Computed values

We ran r²SCAN+rVV10 on (Na, Sc)-codoped w-ZnO with Na on 8.33% and Sc on 8.33% of cation sites (zero external stress, single Zn40Na4Sc4O48 SQS cell, concerted ferroelectric switching via layered hexagonal geometry) and found that its average relative displacement of anions and cations on polarization reversal is 1.131 angstrom and its Z* of an anion averaged over its travel is -2.02 e.